Computed values

| crystal | space group | functional | elastic Debye temperature [K] |
|---|---|---|---|
| K3SiTe3 | C2/m | r2SCAN meta-GGA | 168.7 |